the reaction Ir(C2H4)2Cp(g) + 49/2 O3(g) → Ir(s) + 9 CO2(g) + 49/2 O2(g) + 13/2 H2O(g) was studied in optB88-vdW//rev-vdW-DF2 (remark: this method missed its lab check, putting depositions too far uphill), where its ZPE-uncorrected reaction energy (electronic energies only) equals -85.75 eV, its ΔrG at 200 °C, pi = 1 bar for every gas equals -95.24 eV, its ΔrG at 300 °C, pi = 1 bar for every gas equals -97.32 eV and its ΔrG at 400 °C, pi = 1 bar for every gas equals -99.35 eV.

Within rev-vdW-DF2, the decomposition of MoCl4(g) into Mo(s) and 2 Cl2(g) (remark: this method missed its lab check, putting depositions too far uphill) is found to have a ZPE-uncorrected reaction energy (electronic energies only) of 3.91 eV, a ΔrG at 200 °C, pi = 1 bar for every gas of 3.43 eV, a ΔrG at 300 °C, pi = 1 bar for every gas of 3.34 eV and a ΔrG at 400 °C, pi = 1 bar for every gas of 3.25 eV.

Within optB88-vdW//rev-vdW-DF2, the reaction Ru(C6H6)(tmm)(g) + 8 H2O(g) → Ru(s) + C6H6(g) + 4 CO2(g) + 11 H2(g) (tmm: trimethylenemethane) (remark: this method missed its lab check, putting depositions too far uphill) is found to have a ZPE-uncorrected reaction energy (electronic energies only) of 1.56 eV, a ΔrG at 200 °C, pi = 1 bar for every gas of -4.00 eV, a ΔrG at 300 °C, pi = 1 bar for every gas of -4.75 eV and a ΔrG at 400 °C, pi = 1 bar for every gas of -5.54 eV.

the reaction Rh(CH2CHCH2)(CO)2(g) + 3/2 HCOOH(g) → Rh(s) + 3/2 CO2(g) + 3/2 C2H2(g) + 2 CO(g) + 5/2 H2(g) was studied in rev-vdW-DF2 (remark: this method missed its lab check, putting depositions too far uphill), where its ZPE-uncorrected reaction energy (electronic energies only) equals 4.61 eV, its ΔrG at 200 °C, pi = 1 bar for every gas equals 0.84 eV, its ΔrG at 300 °C, pi = 1 bar for every gas equals 0.19 eV and its ΔrG at 400 °C, pi = 1 bar for every gas equals -0.46 eV.

Within RPBE//rev-vdW-DF2, the reaction MoO2Cl2(g) + 5 SiH3CH3(g) → MoSi2(s) + SiCl2(g) + 2 SiO(g) + 15/2 H2(g) + 5 CH3(g) (remark: this method missed its lab check, putting depositions too far uphill) is found to have a ZPE-uncorrected reaction energy (electronic energies only) of 12.22 eV, a ΔrG at 200 °C, pi = 1 bar for every gas of 5.54 eV, a ΔrG at 300 °C, pi = 1 bar for every gas of 4.34 eV and a ΔrG at 400 °C, pi = 1 bar for every gas of 3.13 eV.